Simulation summary

When rhombohedral LaNi3Al9 (R32, No. 155) is calculated with DFT-r2SCAN, the La 5d electron count per atom (filled states) is 2.7, the La 5d-band center vs. E_F (occupied states) is -2.33 eV, the La 4f electron count per atom (filled states) is 0.2, the La 4f-band center vs. E_F (occupied states) is -1.87 eV, the Ni 3d electron count per atom (filled states) is 8.9 and the Ni 3d-band center vs. E_F (occupied states) is -2.41 eV.
We ran DFT-r2SCAN on tetragonal La2Rh4AlSi3 (P-4m2, No. 115) and found that its Al 3p electron count per atom (filled states) is 1.9, its Al 3p-band center vs. E_F (occupied states) is -3.68 eV, its Si 3p electron count per atom (filled states) is 2.7 and its Si 3p-band center vs. E_F (occupied states) is -3.55 eV.